Calculated properties

compound	symmetry	system	theory	remark	binding energy (positive if they attract) (N_O(+4) + Ta_Hf(+1) → N_O–Ta_Hf(+5)) [eV]
monoclinic HfO2	P21/c	N on O's site next to Ta on Hf's site	HSE	the host may rearrange around N_O–Ta_Hf(+5)	-1.04